First-principles data

a-InGaZnO (In:Ga:Zn = 4:2:3), O atom (bonded to 2 In and 2 Zn; 2.66 Å from the defect) at interstitial H (charge -1; as H on metal; nearest metals In at 1.9 Å, In at 1.9 Å, Ga at 2.8 Å, Ga at 2.9 Å and In at 3.2 Å) by LAK on r2SCAN geometries (remark: such values missed their lab check; a learned potential made the glass; usually not the lowest form at this charge) => ¹⁷O QCC (C_Q) 2.42 MHz
NHN(ads) on nitrogen-terminated ε-TaN(10-11) by RPBE//rev-vdW-DF2 (remark: the same calculation in rev-vdW-DF2 missed its lab check) => formation energy w.r.t. NH3(g) + H2(g) 0.19 eV
the aqueous cleavage of the Ti-O bond of TiF3-OTi(OH)3 (a cluster model of TiO2) by OH⁻, 3 further explicit waters, etchant at 1 mol/L, hydrolysis by PBE0-D3(BJ)/SMD//B3LYP-D4 (remark: this method missed its lab check; includes the metal's uptake of water; the metal may hold too few waters; forms with a further bridge, which can be much lower, were left out) => ΔG(separated reactants → reactant complex) at 25 °C -80.6 kJ mol⁻¹, transition-state Gibbs energy with respect to the separated reactants (Ti–O scission, 25 °C) -39.2 kJ mol⁻¹, product-complex free energy at 25 °C, referenced to the free reactants -62.6 kJ mol⁻¹
pristine Ru(0001), reaction [C5H7O2]* + Ru(PhEt)(Et-chd) → [C5H7O2]Ru(PhEt)* + Et-chd (Ru(PhEt)(Et-chd) = (1-ethyl-1,4-cyclohexadiene)(ethylbenzene)ruthenium) at a full inhibitor layer of acetylacetone (enol) (bound by Hacac → C5H7O2* + ½ H2; 2.5 per nm²), 1.57 nm² cell, gas at 10 Pa by transition-state theory on optB88-vdW//r2SCAN+rVV10 (remark: not checked against measurements; from a constrained structure, not a true saddle; the constraint may raise the top; the true top may be higher; with estimated vibrations) => log10 of the net turnover frequency in s⁻¹ at 150 °C, neglecting competing reactions -16.4, log10 of the net turnover frequency in s⁻¹ at 250 °C, neglecting competing reactions -13.3, log10 of the net turnover frequency in s⁻¹ at 350 °C, neglecting competing reactions -11.2
AlEt3 adsorbed on amorphous InGaZnO4 with 6.9 OH per nm², coverage 0.86 per nm², reacted: split into AlC4H10 (on O) and C2H5 (on Ga), 1 Al-C bond opened by RPBE-D3//r2SCAN+rVV10 (remark: not checked against measurements; one small patch, and a learned potential made the glass; counts from the monomer, though the vapour can be largely dimers; the surface is metastable, as it has a lower form; other products may be lower) => ΔE_ads, reactive, from the gas phase (exothermic < 0) -2.12 eV
gaseous SiCl2(OtBu)⁺, singlet, cation of: (tert-butoxo)dichlorosilicon by ωB97X-D3(BJ) => zero-point energy 3.579 eV
a-InGaO (In:Ga = 1:1), metal atom (of those within 4 Å) whose 1s level changes most at an O vacancy (charge +2) by r2SCAN ΔSCF (remark: not checked against measurements; a learned potential made the glass; without the cell's charged background, about 0.2 eV higher per unit of positive charge; some sites include a lasting rearrangement of the glass) => mean shift in In 3d core-electron binding energy (ΔCEBE) across the 4 sites whose first coordination shell is 5 O, measured from the In average in the defect-free film 0.32 eV, mean shift in In 3d core-electron binding energy (ΔCEBE) across the 4 sites whose first coordination shell is 6 O, measured from the In average in the defect-free film -0.18 eV
the gas-phase dissociative electron attachment e⁻ + VO2(OH) → VO2 + OH⁻ by CCSD(T)//ωB97X-D3(BJ) (remark: not checked against measurements; some of this molecule's thresholds have a large triples correction) => reaction threshold energy from thermochemistry at 0 K 3.11 eV
gaseous GeMe(OMe)3, name: trimethoxy(methyl)germane by ωB97X-D3(BJ) => Hirshfeld atomic charge of Ge 0.58 e, total Hirshfeld charge of the methyl group -0.02 e, net charge of each methoxo ligand from Hirshfeld analysis -0.19 e
interstitial Bi in organosilicate glass (SiCOH) with a CH3/Si ratio of 2/3, Fermi level at mid-gap by HSE06 on r2SCAN geometries (remark: not checked against measurements; the glass is a bond-switching model) => minimum-energy charge state q 0.00 e
polar orthorhombic (Pca21) Hf0.75Zr0.25O2 with uncompensated vacancies on 4.69% of the O sites, stress-free, one quasi-random Hf24Zr8O61 cell by DFT-LDA (remark: not checked against measurements) => a-axis length 5.185 Å, b 4.984 Å, c-axis lattice parameter 4.985 Å
Si(001)–HfSiO4 interface, O atom (bonded to 2 Si at 1.64 to 1.66 Å with an angle of 141°; 4.2 Å from the defect's centre; 0.1 Å into the Si from the interface) at a Si dangling bond (backed by three Si) (charge -1; 0.3 Å into the Si from the interface) in a stack by HSE06 hybrid DFT (remark: one small model of the interface) => q_O (IAO, ground state) -0.90 e